Simulation summary

monoclinic Mg₂CuF₈ (C2/m)
functional: DFT (PBEsol)
maximum site-projected spin moment: 0.489 μ_B

tetragonal Cs₃MnO₄ (I4̄2m)
functional: rSCAN
maximum site-projected spin moment: 1.673 μ_B

LiFeBr2I2 (C2), +0.75% biaxial strain in the (001) plane
functional: DFT (PBEsol)
maximum site-projected spin moment: 3.570 μ_B
E(ε) − E(0): 0.174 meV per atom
mean in-plane normal stress in the tension-positive convention: 0.108 GPa

Fe3GaCd2 (P4/mmm), on the lattice of Fe3GaAl2
functional: HSE06 hybrid DFT
maximum site-projected spin moment: 2.953 μ_B